According to HSE06, the complex formed by an interstitial hydrogen atom and antisite zinc on the gallium sublattice in indium gallium zinc oxide (space group P2/m, No. 10) (Ga and Zn ordered in rows, charge +1, spin 1/2, about C1 symmetry, nucleus: O with 1 Zn at 1.97 Å and 3 In at 2.17 to 2.19 Å, 2.88 Å from the atom with the most spin) has a ¹⁷O Fermi contact term of -5.32 MHz, an anisotropic ¹⁷O hyperfine coupling constant b (A∥ = a + 2b) of -8.90 MHz, a ¹⁷O quadrupolar coupling constant C_Q of -0.78 MHz, a quadrupolar asymmetry parameter η_Q of 0.41, an atomic spin population (Voronoi partitioning) of 0.049 electrons and a local s-channel spin population (PAW-sphere projection) of 0.001 electrons.

According to DD-PBE0 on HSE06 geometries, the complex formed by phosphorus incorporated on the silicon sublattice and carbon incorporated on the oxygen sublattice in alpha-quartz silicon(IV) oxide (space group P3221, No. 154) (charge +1, spin 1, about C1 symmetry, nucleus: O with 1 P at 1.53 Å and 1 Si at 1.66 Å, 2.64 Å from the atom with the most spin) has a ¹⁷O Fermi contact term of -8.54 MHz, an anisotropic ¹⁷O hyperfine coupling constant b (A∥ = a + 2b) of -2.33 MHz, a ¹⁷O quadrupolar coupling constant C_Q of -7.23 MHz and an atomic spin population (Voronoi partitioning) of 0.032 electrons.

According to PBEsol on HSE06 geometries, the complex formed by a vacancy on the oxygen sublattice and lanthanum incorporated on the hafnium sublattice in m-hafnium(IV) oxide (charge -2, spin 1/2, on the O site with 3 Hf at a mean 2.08 Å, about C1 symmetry, nucleus: O with 3 Hf at 2.05 to 2.10 Å, 3.7 Å from the atom with the most spin) has a ¹⁷O Fermi contact term of -17.8 MHz, an anisotropic ¹⁷O hyperfine coupling constant b (A∥ = a + 2b) of -3.76 MHz, a ¹⁷O quadrupolar coupling constant C_Q of 0.77 MHz and an atomic spin population (Voronoi partitioning) of 0.055 electrons.

According to HSE06, phosphorus incorporated on the oxygen sublattice in wurtzite zinc monoxide (space group P63mc, No. 186) (charge 0, spin 1/2, about C1 symmetry, nucleus: O with 4 Zn at 1.96 to 1.98 Å, 3.29 Å from the atom with the most spin) has a ¹⁷O Fermi contact term of -9.67 MHz, an anisotropic ¹⁷O hyperfine coupling constant b (A∥ = a + 2b) of -4.42 MHz, a ¹⁷O quadrupolar coupling constant C_Q of -0.80 MHz, a quadrupolar asymmetry parameter η_Q of 0.60, an atomic spin population (Voronoi partitioning) of 0.026 electrons and a local s-channel spin population (PAW-sphere projection) of 0.001 electrons.

At the DD-PBE0 on HSE06 geometries level, a vacancy on the tin sublattice in rutile tin(IV) oxide (charge -2, spin 1, about Ci symmetry, nucleus: O with 3 Sn at 2.07 to 2.08 Å, 2.63 Å from the atom with the most spin, mean of 2 alike) (remark: this charge is never the stable one) shows a ¹⁷O Fermi contact term of -6.04 MHz, an anisotropic ¹⁷O hyperfine coupling constant b (A∥ = a + 2b) of -5.55 MHz, a ¹⁷O quadrupolar coupling constant C_Q of 5.84 MHz and an atomic spin population (Voronoi partitioning) of 0.059 electrons.

At the HSE06 level, Ga on Al's site in alpha-Al2O3 (space group R-3c) (charge +1, spin 1/2, about C1 symmetry, nucleus: O with 3 Al at 1.85 to 2.03 Å, with the most spin) shows a ¹⁷O Fermi contact term of -48.8 MHz, an anisotropic ¹⁷O hyperfine coupling constant b (A∥ = a + 2b) of -94.6 MHz, a ¹⁷O quadrupolar coupling constant C_Q of -10.3 MHz, a quadrupolar asymmetry parameter η_Q of 0.25, an atomic spin population (Voronoi partitioning) of 0.593 electrons and a local s-channel spin population (PAW-sphere projection) of 0.010 electrons.

At the HSE06 level, germanium incorporated on the hafnium sublattice in ordered Hf0.5Zr0.5O2 (space group Pc, No. 7) (polar orthorhombic phase, Hf and Zr in alternate (001) planes, charge -1, spin 1/2, about C1 symmetry, nucleus: O with 1 Ge at 1.86 Å, 1 Hf at 2.14 Å and 1 Zr at 2.20 Å, 1.86 Å from the atom with the most spin) (remark: this charge is never the stable one) shows a ¹⁷O Fermi contact term of -73.0 MHz, an anisotropic ¹⁷O hyperfine coupling constant b (A∥ = a + 2b) of -16.8 MHz, a ¹⁷O quadrupolar coupling constant C_Q of -4.42 MHz, a quadrupolar asymmetry parameter η_Q of 0.69, an atomic spin population (Voronoi partitioning) of 0.099 electrons and a local s-channel spin population (PAW-sphere projection) of 0.009 electrons.

According to DD-PBE0 on HSE06 geometries, the complex formed by a vacancy on the nitrogen sublattice and carbon incorporated on the nitrogen sublattice in disilicon dinitride oxide (space group Cmc21, No. 36) (charge +3, spin 1/2, about C1 symmetry, nucleus: O with 2 Si at 1.62 to 1.63 Å, 2.79 Å from the atom with the most spin) has a ¹⁷O Fermi contact term of -5.95 MHz, an anisotropic ¹⁷O hyperfine coupling constant b (A∥ = a + 2b) of -4.21 MHz, a ¹⁷O quadrupolar coupling constant C_Q of -5.22 MHz and an atomic spin population (Voronoi partitioning) of 0.024 electrons.

At the PBEsol on HSE06 geometries level, As on O's site in monoclinic ZrO2 (space group P21/c) (charge +2, spin 1/2, on the O site with 3 Zr at a mean 2.09 Å, about C1 symmetry, nucleus: O with 3 Zr at 2.10 to 2.23 Å and 1 As at 2.28 Å, 2.28 Å from the atom with the most spin) (remark: this charge is never the stable one) shows a ¹⁷O Fermi contact term of -16.4 MHz, an anisotropic ¹⁷O hyperfine coupling constant b (A∥ = a + 2b) of -8.57 MHz and an atomic spin population (Voronoi partitioning) of 0.059 electrons.

At the DD-PBE0 on HSE06 geometries level, a vacancy of Ge in rutile GeO2 (space group P42/mnm) (charge -3, spin 1/2, about C1 symmetry, nucleus: O with 2 Ge at 1.77 Å, 2.78 Å from the atom with the most spin) shows a ¹⁷O Fermi contact term of -6.15 MHz, an anisotropic ¹⁷O hyperfine coupling constant b (A∥ = a + 2b) of -2.86 MHz, a ¹⁷O quadrupolar coupling constant C_Q of -7.00 MHz and an atomic spin population (Voronoi partitioning) of 0.015 electrons.

At the r²SCAN on HSE06 geometries level, copper incorporated on the titanium sublattice in anatase titanium(IV) oxide (space group I41/amd, No. 141) (charge +2, spin 5/2, about Cs symmetry, nucleus: O with 1 Cu at 1.96 Å and 2 Ti at 2.10 to 2.32 Å, 1.96 Å from the atom with the most spin) (remark: a lower, rearranged state exists; in a test radical the isotropic part was over 25% off the all-electron value) shows a ¹⁷O Fermi contact term of -31.2 MHz and an anisotropic ¹⁷O hyperfine coupling constant b (A∥ = a + 2b) of -23.0 MHz.

According to DD-PBE0 on HSE06 geometries, the complex formed by oxygen incorporated on the nitrogen sublattice and carbon incorporated on the silicon sublattice in beta-trisilicon tetranitride (charge -2, spin 1/2, on the N site with 3 Si at a mean 1.74 Å, about C1 symmetry, nucleus: O with 2 Si at 1.59 to 1.64 Å, part of the defect, 2.4 Å from the atom with the most spin) has a ¹⁷O Fermi contact term of -27.0 MHz, an anisotropic ¹⁷O hyperfine coupling constant b (A∥ = a + 2b) of -4.32 MHz, a ¹⁷O quadrupolar coupling constant C_Q of -5.07 MHz and an atomic spin population (Voronoi partitioning) of 0.029 electrons.

At the HSE06 level, phosphorus incorporated on the oxygen sublattice in magnesium monoxide (space group Fm-3m, No. 225) (charge +2, spin 1/2, about C2 symmetry, nucleus: O with 6 Mg at 2.09 to 2.18 Å, 2.84 Å from the atom with the most spin, mean of 2 alike) (remark: this charge is never the stable one) shows a ¹⁷O Fermi contact term of -10.5 MHz, an anisotropic ¹⁷O hyperfine coupling constant b (A∥ = a + 2b) of -6.09 MHz, a ¹⁷O quadrupolar coupling constant C_Q of -0.99 MHz, a quadrupolar asymmetry parameter η_Q of 0.67, an atomic spin population (Voronoi partitioning) of 0.036 electrons and a local s-channel spin population (PAW-sphere projection) of 0.002 electrons.

According to DD-PBE0 on HSE06 geometries, interstitial oxygen in monoclinic gallium sesquioxide (charge -1, spin 1/2, about Ci symmetry, nucleus: O with 3 Ga at 1.87 to 1.93 Å and 1 O at 2.13 Å, 2.13 Å from the atom with the most spin, mean of 2 alike) (remark: this charge is never the stable one) has a ¹⁷O Fermi contact term of -53.0 MHz, an anisotropic ¹⁷O hyperfine coupling constant b (A∥ = a + 2b) of -29.5 MHz, a ¹⁷O quadrupolar coupling constant C_Q of 3.13 MHz and an atomic spin population (Voronoi partitioning) of 0.162 electrons.

According to PBEsol on HSE06 geometries, an oxygen divacancy in hafnon (hafnium(IV) silicate) (charge +1, spin 1/2, about C2v symmetry, nucleus: O with 1 Si at 1.63 Å and 2 Hf at 2.14 to 2.22 Å, 3.51 Å from the atom with the most spin, mean of 4 alike) has a ¹⁷O Fermi contact term of -3.23 MHz, an anisotropic ¹⁷O hyperfine coupling constant b (A∥ = a + 2b) of -1.59 MHz, a ¹⁷O quadrupolar coupling constant C_Q of -2.29 MHz and an atomic spin population (Voronoi partitioning) of 0.020 electrons.

At the DD-PBE0 on HSE06 geometries level, an oxygen divacancy in cubic yttrium sesquioxide (space group Ia-3, No. 206) (charge -1, spin 1/2, about C2 symmetry, nucleus: O with 4 Y at 2.22 to 2.32 Å, 4.58 Å from the atom with the most spin, mean of 2 alike) shows a ¹⁷O Fermi contact term of -4.82 MHz, an anisotropic ¹⁷O hyperfine coupling constant b (A∥ = a + 2b) of -0.86 MHz, a ¹⁷O quadrupolar coupling constant C_Q of -0.69 MHz and an atomic spin population (Voronoi partitioning) of 0.021 electrons.

According to PBEsol on HSE06 geometries, manganese incorporated on the indium sublattice in bixbyite diindium trioxide (space group Ia-3, No. 206) (charge 0, spin 2, on the In site with 6 O at a mean 2.19 Å, about C2 symmetry, nucleus: O with 3 In at 2.10 to 2.18 Å and 1 Mn at 2.30 Å, 2.3 Å from the atom with the most spin, mean of 2 alike) has a ¹⁷O Fermi contact term of -15.6 MHz, an anisotropic ¹⁷O hyperfine coupling constant b (A∥ = a + 2b) of -1.28 MHz, a ¹⁷O quadrupolar coupling constant C_Q of -1.08 MHz and an atomic spin population (Voronoi partitioning) of 0.044 electrons.

At the PBEsol on HSE06 geometries level, a vacancy of Si next to interstitial O in diamond cubic Si (space group Fd-3m) (charge +1, spin 1/2, about C2v symmetry, nucleus: O with 2 Si at 1.71 Å, part of the defect, 3.23 Å from the atom with the most spin) (remark: another electronic state than HSE06's) shows a ¹⁷O Fermi contact term of -35.3 MHz, an anisotropic ¹⁷O hyperfine coupling constant b (A∥ = a + 2b) of -0.07 MHz, a ¹⁷O quadrupolar coupling constant C_Q of -6.23 MHz and an atomic spin population (Voronoi partitioning) of 0.019 electrons.

At the r²SCAN on HSE06 geometries level, Al on La's site in hexagonal La2O3 (space group P-3m1) (charge +1, spin 1/2, about Cs symmetry, nucleus: O with 1 Al at 1.80 Å and 3 La at 2.53 to 2.72 Å, 3.01 Å from the atom with the most spin, mean of 2 alike) (remark: in a test radical the isotropic part was over 25% off the all-electron value) shows a ¹⁷O Fermi contact term of -6.88 MHz and an anisotropic ¹⁷O hyperfine coupling constant b (A∥ = a + 2b) of -8.40 MHz.